First-principles data

MVS predicts that Mg3Nb2O8 (C2/m, no. 12) has a directional harmonic mean hole mass ⟨1/m_h*⟩⁻¹ of 2.803 m_0.